We ran PBEsol ΔSCF on r2SCAN+rVV10 geometries on an Al atom (in CH6AlN2; bonded to N and C, and to 2 O of the surface) of the adsorbed product of the step O-AlMe2* + N2H4 → O-AlMe(NHNH2)* + CH4 (earlier: AlMe3 monomer binds at O-H and loses Me as CH4) on (101) surface of α-cristobalite SiO2 with a single-silanol density of 4.9 nm⁻² (coverage 0.61 × 10¹⁴ cm⁻²) (remark: not checked against measurements; the product may have lower forms) and found that its core-level Al 2p3/2 binding-energy shift (relative to Al bonded to 3 C in gaseous AlMe3) is 0.13 eV.

We ran PBEsol ΔSCF on r2SCAN+rVV10 geometries on a surface Al atom (bonded to 3 O, and to Cl of the adsorbate; 0.3 Å above the adsorbate-free surface's top heavy atom) beside intact adsorbed SiH3Cl on bare α-Al2O3 (0001) substrate (coverage 0.73 × 10¹⁴ cm⁻²) (remark: its lab check passed, but had no case like this; partly dissociated, with a bond stretched by over 18%; at best metastable, as a reacted form is lower; a bond of the surface opens) and found that its core-level Al 2p3/2 binding-energy shift (relative to the substrate's own line) is -0.19 eV.

When a surface Al atom (bonded to F and 3 N; 1.7 Å below the adsorbate-free surface's top heavy atom) beside intact adsorbed SiH4 on AlN(0001) with 3/4 ML of F (1 ML = one per top-layer Al atom) (coverage 1.00 × 10¹⁴ cm⁻²) is calculated with r2SCAN ΔSCF on r2SCAN+rVV10 geometries (remark: its lab check passed, but had no case like this; the slab has an unscreened polarization field; the slab's own field lowers the top's lines by roughly 0.55 eV against the substrate's; a bond of the surface opens), the core-level Al 2p3/2 binding-energy shift (relative to the substrate's own line) is -0.31 eV and the initial-state part of the Al 2p3/2 shift (relative to the substrate's own line) is -0.73 eV.

When an Al atom (in CH3AlCl; bonded to C and Cl, and to 3 O of the surface) of the adsorbed product of the step O-H* + AlMe2Cl → O-AlMeCl* + CH4 on amorphous Ta2O5 with 4.7 OH per nm² (coverage 0.79 per nm²) is calculated with r2SCAN ΔSCF on r2SCAN+rVV10 geometries (remark: not checked against measurements; one small patch, and a learned potential made the glass; the surface is metastable, as it has a lower form; the product may have lower forms), the core-level Al 2p3/2 binding-energy shift (relative to Al bonded to 2 C and Cl in gaseous AlMe2Cl) is -1.96 eV, the initial-state part of the Al 2p3/2 shift (relative to Al bonded to 2 C and Cl in gaseous AlMe2Cl) is -0.70 eV and the final-state (screening) part of the Al 2p3/2 shift (relative to Al bonded to 2 C and Cl in gaseous AlMe2Cl) is -1.26 eV.